Calculated properties

compound	space group	case	functional	remark	E_form [eV]
LaCuGa3	I4mm, no. 107	neutral La monovacancy, 25-atom supercell, referenced to the pure elements	DFT (r2SCAN)	-	4.34
In2Ga2As3P	Fmm2, no. 42	neutral Ga-on-In antisite, biaxial ε∥ = -1% on (010) ≡ {100}_tet, 32 atoms/cell, μi from the pure elements	PET-OMat-S (machine-learned potential)	-	-0.37
PbSiGe2	P3m1, no. 156	neutral Pb monovacancy (next to 3 Ge and 1 Si), 32-atom supercell, referenced to the pure elements	PET-MAD-S 1.6 (machine-learned potential)	-	1.47
TiMoS3Se	P3m1	neutral Mo-on-Se antisite (next to 3 Mo), 36-atom cell, from the pure elements	DFT (PBE)	doubtful: it includes the strain energy of another functional's geometry	3.42
MoSi2C3	P3m1, no. 156	neutral C monovacancy (site 5 of 6), 48-atom supercell, referenced to the pure elements	PET-OMat-S (machine-learned potential)	-	-0.08
BC2As	Pmm2, no. 25	neutral H interstitial, 32-atom supercell at +1% equibiaxial strain parallel to (100), pure elements as reservoirs	PBE+D3(BJ)	doubtful: it includes the strain energy of another functional's geometry	0.09
Li7Sn2	Cmmm, no. 65	neutral Li-on-Sn antisite (next to 13 Li and 1 Sn), in the lithium-rich limit, using a cell of 36 atoms	PET-OMat-S (machine-learned potential)	-	-0.30
Au5Sn	R32, no. 155	neutral Sn monovacancy, in the tin-rich limit, using a cell of 24 atoms	DFT (PBE)	doubtful	1.00